Rb$_3$K$_2$UO$_6$ (C2/m) by r2SCAN shifted to the HSE06 gap → long-wavelength birefringence 0.044